compound & case & functional & remark & Si-Si bond length (min) [Å] & longest Si–Si bond [Å] & Si–Cl bond length to the adsorbate [Å] \\
\hline
Si(100)-2×1 surface saturated with H–Si–Si–OH dimers, all oriented the same way within a row & surface Si atom (bonded to 3 Si, and to Cl of the adsorbate; 1.6 Å below the adsorbate-free surface's top heavy atom) beside reacted SiHCl3 (split into Cl2H2OSi (with OH from the slab, with no bond to the surface) and Cl (on Si)), coverage 0.85 × 10¹⁴ cm⁻² & r²SCAN+rVV10 & other products may be lower & 2.35 & 2.41 & 2.10 \\